## Ba<sub>2</sub>CdB<sub>2</sub>O<sub>6</sub> (C2/m)
r2SCAN+D3(BJ)-ATM results
remark: without LO-TO splitting
highest Γ-point phonon frequency: 1234 cm-1